First-principles data

Calculations on a Sn dopant on a Ga site in B2CoGaO6 (R-3, rhombohedral) (1-in-4 replacement) with DD-r²SCANH (remark: doubtful: the cells may be in different spin or electronic states, so their differences needn't come from the stated change) yield a net spin magnetization integrated over the cell of 15 Bohr magnetons and a largest atomic spin magnetic moment of 3.284 Bohr magnetons.
With HSE06, we obtain for a neutral Ba-site vacancy in BaS3Sr2 (P-3m1, trigonal) (supercell of 24 atoms) (remark: doubtful) a net spin magnetization integrated over the cell of 2 Bohr magnetons.
Calculations on a P dopant on an O site (site 3 of 3) in CaO11Ta4 (P6_322, hexagonal) (1-in-22 replacement) with PBEsol yield a net spin magnetization integrated over the cell of 1 Bohr magnetons and a largest atomic spin magnetic moment of 0.487 Bohr magnetons.
Calculations on a Zn dopant on a Ga site in Ag2BGaO4 (I-4, tetragonal) (1-in-5 replacement) with LDA yield a net spin magnetization integrated over the cell of 0.988 Bohr magnetons and a largest atomic spin magnetic moment of 0.065 Bohr magnetons.
Calculations on a P dopant on a Si site in a sheet of CSi (doped with 2.78% phosphorus) with PBEsol yield a net spin magnetization integrated over the cell of 1 Bohr magnetons and a largest atomic spin magnetic moment of 0.123 Bohr magnetons.
With vdW-DF2, we obtain for a Cl dopant on a S site (next to 3 Ti) in Hf2S4Se2Ti (P-3m1, trigonal) (doped with 25% chlorine) (remark: doubtful) a net spin magnetization integrated over the cell of 0.000 Bohr magnetons and a largest atomic spin magnetic moment of 0.000 Bohr magnetons.
With BLYP, we obtain for an Ag dopant on a vanadium site in O5TaV (Pnma, orthorhombic) (1-in-4 replacement) (remark: doubtful: the run may have ended in a false, metastable or unconverged electronic or spin state) a net spin magnetization integrated over the cell of 0.000 Bohr magnetons and a largest atomic spin magnetic moment of 0.053 Bohr magnetons.
With r²SCAN, we obtain for an Al dopant on a Zn site in Cd2Mg3S6Zn (P3m1, trigonal) (1-in-4 replacement) (remark: doubtful: the moment doesn't fit the electron count, so bands are partly filled on this k-mesh) a net spin magnetization integrated over the cell of 0.555 Bohr magnetons and a largest atomic spin magnetic moment of 0.026 Bohr magnetons.
With PBEsol, we obtain for a neutral Lu-site vacancy in Al2LaLuO6 (Imm2, orthorhombic) (supercell of 40 atoms) a net spin magnetization integrated over the cell of 2.998 Bohr magnetons and a largest atomic spin magnetic moment of 0.247 Bohr magnetons.
With r²SCAN, we obtain for a Nb dopant on a Zr site in Ag2K2Te4Zr (C222, orthorhombic) (1-in-4 replacement) a net spin magnetization integrated over the cell of 1 Bohr magnetons and a largest atomic spin magnetic moment of 0.726 Bohr magnetons.
Calculations on a F dopant on an O site (5-fold site) in Ruddlesden–Popper Li2O7SrTa2 (I4/mmm, tetragonal) (1-in-14 replacement) with DD-RSH-CAM (remark: doubtful) yield a net spin magnetization integrated over the cell of 0.000 Bohr magnetons and a largest atomic spin magnetic moment of 0.000 Bohr magnetons.
With r²SCAN+rVV10, we obtain for Ag substituting for Si in Bi4Si3O12 (I-43d) (1 in 6) a net spin magnetization integrated over the cell of 1 Bohr magnetons and a largest atomic spin magnetic moment of 0.079 Bohr magnetons.
Calculations on a Cr dopant on an Ag site in AgBC4N4 (P-43m, cubic) (1-in-4 replacement) with r²SCAN yield a net spin magnetization integrated over the cell of 5 Bohr magnetons.
With PBEsol, we obtain for a Li dopant on a Ge site (site 1 of 2) in α-Ge3N4 (1-in-12 replacement) (remark: doubtful: the cell isn't fully relaxed) a net spin magnetization integrated over the cell of 2.5 Bohr magnetons and a largest atomic spin magnetic moment of 0.502 Bohr magnetons.
With r²SCAN, we obtain for As substituting for S in CsAuS (Cmcm) (1 in 8) a net spin magnetization integrated over the cell of 1 Bohr magnetons and a largest atomic spin magnetic moment of 0.347 Bohr magnetons.
With r²SCAN, we obtain for a Co dopant on an Al site in chalcopyrite AlLiTe2 (1-in-10 replacement) a net spin magnetization integrated over the cell of 4 Bohr magnetons and a largest atomic spin magnetic moment of 2.501 Bohr magnetons.
Calculations on a Sb dopant on a S site in MoSSe3W (Pmm2, orthorhombic) (1-in-8 replacement) with r²SCAN (remark: doubtful) yield a net spin magnetization integrated over the cell of 0.221 Bohr magnetons and a largest atomic spin magnetic moment of 0.042 Bohr magnetons.
With PBEsol+U, we obtain for a Sn dopant on a vanadium site in AlO6Sc2V (R3, rhombohedral) (1-in-4 replacement) a net spin magnetization integrated over the cell of 7 Bohr magnetons and a largest atomic spin magnetic moment of 2.087 Bohr magnetons.
Calculations on a Mn dopant on a Pt site in B20 AlPt (doped with 3.12% manganese) with r²SCAN (remark: doubtful) yield a net spin magnetization integrated over the cell of 4.2 Bohr magnetons.
With sX-LDA, we obtain for a neutral Hg-site vacancy (site 1 of 3) in Hg4Se3Te (Pmn2_1, orthorhombic) (supercell of 32 atoms) (remark: doubtful) a net spin magnetization integrated over the cell of 2 Bohr magnetons.
Calculations on Ni substituting for Cu in Ba2Cu2Cd2S5 (C2/m) (1 in 6) with r²SCAN yield a net spin magnetization integrated over the cell of 1 Bohr magnetons and a largest atomic spin magnetic moment of 0.814 Bohr magnetons.
With PBEsol, we obtain for B2GaLuNO5 (P1, triclinic) (far configuration) a net spin magnetization integrated over the cell of 2 Bohr magnetons, a largest atomic spin magnetic moment of 0.463 Bohr magnetons and an E_int of the pair (< 0 for attraction) of -0.018 eV.
Calculations on a Ru dopant on a Zn site in zincblende OZn (1-in-16 replacement) with r²SCAN+rVV10 (remark: doubtful: the moment doesn't fit the electron count, so bands are partly filled on this k-mesh) yield a net spin magnetization integrated over the cell of 4.406 Bohr magnetons and a largest atomic spin magnetic moment of 2.852 Bohr magnetons.
Calculations on a Mn dopant on a Sn site in kesterite Cu2Se4SnZn (1-in-4 replacement) with r²SCAN (remark: doubtful: the moment doesn't fit the electron count, so bands are partly filled on this k-mesh) yield a net spin magnetization integrated over the cell of 3.218 Bohr magnetons and a largest atomic spin magnetic moment of 4.160 Bohr magnetons.